When the reaction O-[C3H9Si]* + HfCp2Cl2 → O-Hf(C5H5)2Cl* + [C3H9Si]Cl (HfCp2Cl2 = dichlorobis(cyclopentadienyl)hafnium) at a full inhibitor layer of (dimethylamino)trimethylsilane (bound by SiMe3(NMe2) + H* → SiC3H9* + C2H7N; 2.8 per nm²), less one molecule per cell, on amorphous SiO2 surface with an OH density of 4.1 nm⁻² (1.45 nm² supercell, gas pressure 10 Pa) is calculated with transition-state theory on optB88-vdW//r2SCAN+rVV10 (remark: not checked against measurements; a higher saddle may lie on the way; one patch of a glass that a learned potential made; the slab has a lower form; with estimated vibrations), the log10 of the first-order rate constant for reaction of the adsorbed species, in s⁻¹, at 250 °C is -18.0.